Calculated properties

Compound  Space group  System  Functional  Remark  Result
AlSb  F4̄3m  under (111)[1̄1̄2] shear, all other stress components relaxed  r2SCAN  -  strain along the plane normal under 21% shear 1.5 %; strain along the plane normal under 24.5% shear 2.0 %; strain along the plane normal under 28% shear 2.5 %; strain along the plane normal under 31.5% shear 2.6 %
WC  P6̄m2  WC-type, (0001)[11̄00] shear under a constant hydrostatic pressure of 8 GPa, other stress components relaxed, stress and strain relative to the hydrostatic state  r2SCAN  -  strain along the plane normal under 1.4% shear 0.0 %; strain along the plane normal under 3.5% shear 0.0 %; strain along the plane normal under 7% shear 0.2 %; strain along the plane normal under 10.5% shear 0.4 %; strain along the plane normal under 12.2% shear 0.6 %; strain along the plane normal under 14% shear 0.7 %
Be  P6₃/mmc  under (0001)[21̄1̄0] shear, all other stress components relaxed  r2SCAN  -  strain along the plane normal under 17.5% shear 2.1 %; strain along the plane normal under 19.2% shear 2.4 %; strain along the plane normal under 21% shear 2.8 %
Ag  Fm3̄m  under (111)[11̄0] shear, all other stress components relaxed  r2SCAN  -  strain along the plane normal under 1.4% shear 0.0 %; strain along the plane normal under 3.5% shear 0.1 %; strain along the plane normal under 7% shear 0.3 %; strain along the plane normal under 10.5% shear 0.5 %; strain along the plane normal under 12.2% shear 0.6 %; strain along the plane normal under 14% shear 0.7 %
Ru  P63/mmc  in shear on (10-11) along [-12-10], other stresses relaxed  r2SCAN  past the first instability in r2SCAN  strain along the plane normal under 14% shear 1.4 %; strain along the plane normal under 17.5% shear 2.2 %; strain along the plane normal under 18.8% shear 2.5 %; strain along the plane normal under 21% shear 3.1 %; strain along the plane normal under 24.5% shear 6.3 %
Ni2Al3  P-3m1  D513 structure, in shear on (0001) along [-12-10], other stresses relaxed  r2SCAN  the indices depend on the axes' setting, which may be turned 180° about c from the usual one  strain along the plane normal under 19.2% shear -0.6 %; strain along the plane normal under 20.1% shear -0.8 %; strain along the plane normal under 21% shear -1.2 %
GeTe  R3m  polar rhombohedral structure, in biaxial tension in (11-20), equal strains in the plane, free along its normal  r2SCAN  past the first instability in r2SCAN  ε⊥ at biaxial strain ε∥ = 8% -3.4 %; ε⊥ at biaxial strain ε∥ = 10% -4.2 %; ε⊥ at biaxial strain ε∥ = 12% -5.1 %; ε⊥ at biaxial strain ε∥ = 14% -5.9 %; ε⊥ at biaxial strain ε∥ = 16% -6.6 %
AlN  P6₃mc  ordered substitutional alloy with C occupying 1/8 of the Al sites, wz-Al₇CN₈, charge-neutral, SG Cm, shear loading on (101̄0) along [1̄21̄0], remaining stresses relaxed  r2SCAN  the cell distorts with no load, and only one orientation of that was followed  strain along the plane normal under 19% shear 2.7 %; strain along the plane normal under 21% shear 3.1 %; strain along the plane normal under 24.5% shear 3.8 %